Computed values

With r²SCAN, we obtain for Al5C3N [P6_3/mmc] a formation energy relative to the convex hull of 47 meV/atom, an atomisation energy per atom of 5.55 eV/atom and a mass density of 3.08 g/cm³. Measurements on Al5C3N (P63mc) find a density of 3.039 g/cm³ (X-ray density, X-ray diffraction).